* InSbS<sub>2</sub>Se (#11), 2D form, 1 layer: PET-MAD-S 1.6+D3(BJ) (machine-learned potential) cleaving energy 0.5 J m-2
* Ga2AsBi (I-42d): HSE calculated bandgap energy 0.0 eV
* TiGeO<sub>4</sub> (#14), (001) face, 7.4 Å film: HSE calculated bandgap energy 3.5 eV
* SnFeLa<sub>2</sub>O<sub>6</sub> (#148), (11-20) face, 11.6 Å film: HSE (remark: not the ground state) calculated bandgap energy 2.6 eV
* NiPtFe<sub>4</sub> (#10): PBEsol+DMFT largest persistent d-electron local moment in the paramagnet 1.911 μB, max. d-shell μ<sub>inst</sub> 2.451 μB, quasiparticle mass enhancement 4.102
* Mo<sub>4</sub>W<sub>3</sub>Ta (#71), (010) face, 11.2 Å film: EAM (force field) surface energy per unit area 2.3 J m-2
* IrCs<sub>4</sub>O<sub>4</sub> (#12): GGA-PBEsol volume 24 A^3/atom
* Hf3Rh2In3 (P31m): r²SCAN+SOC average DOS within approximately ±0.4 eV of the Fermi level 0.415 states/eV per atom
* Pd6Zn2B (Fm-3m), (111) surface, 18.3 Å film: HSE average DOS within approximately ±0.2 eV of the Fermi level 0.162 states/eV per atom
* RhIr<sub>4</sub>Y<sub>2</sub>B<sub>4</sub> (#69), neutral Y monovacancy, 33-atom cell, from the pure elements: HSE (remark: doubtful: it includes the strain energy of another functional's geometry) defect formation energy 3.4 eV
* CoRh<sub>3</sub> (#194), neutral Rh-on-Co antisite defect, 24-atom cell, Co-rich: HSE (remark: doubtful: it includes the strain energy of another functional's geometry) defect formation energy -0.1 eV
* MnAg<sub>3</sub>F<sub>7</sub> (#8): r²SCAN magnetization M 0.3 μB/atom
* RuCs<sub>2</sub>Cl<sub>6</sub> (#225), substitutional Rb on the Cs site, 1 in 8: HSE (remark: doubtful) calculated width of the largest electronic gap close to E<sub>F</sub> 1.738 eV
* alpha-Bi, substitutional Co, 1 in 32: OFR2 (remark: doubtful: it includes the strain energy of another functional's geometry) substitutional energy 2.1 eV
* Sc2Zn2O5 (P-3m1): r²SCAN length of lattice vector a 3.148 Å, c-axis length 12.14 Å, calculated density 4.792 g/cc, mean distance to the closest neighbouring atom 2.084 Å, minimum interatomic distance 1.975 Å
* Al<sub>4</sub>PtCa (#63), (110) face, 8.1 Å film: HSE (remark: doubtful: it includes the strain energy of another functional's geometry) surface energy per unit area 1.3 J m-2
* Ag<sub>2</sub>Au<sub>5</sub> (#15): r²SCAN volume 17 A^3/atom
* BeRbF<sub>3</sub> (#19), (001) face, 18.8 Å film: SevenNet-0 (machine-learned potential) surface energy per unit area 0.2 J m-2
* WCa<sub>3</sub>O<sub>6</sub> (#148), substitutional vanadium on the W site (site 1 of 2), 1 in 4: GGA-PBEsol total magnetization of the cell 1 μB, largest local magnetic moment (spin contribution) 0.129 μB
* CrRbSe<sub>2</sub> (#160), (11-20) face, 3.8 Å film: BLYP largest local magnetic moment (spin contribution) 3.208 μB
* PbCdZn2Se4 (I-4), (100) surface, 15.3 Å film: r²SCAN EA 3.6 eV
* AlPtY<sub>2</sub> (#123): GGA-PBEsol average DOS within approximately ±0.4 eV of the Fermi level 0.483 states/eV per atom
* GaNbO4 (I-4), Zn substituting for Ga, 1 in 4: DD-RSH-CAM calculated width of the largest electronic gap close to E<sub>F</sub> 6.535 eV, calculated occupied-unoccupied gap 1.603 eV, total magnetization of the cell 1 μB, largest local magnetic moment (spin contribution) 0.252 μB
* LaC<sub>8</sub> (#191): r²SCAN volume 11 A^3/atom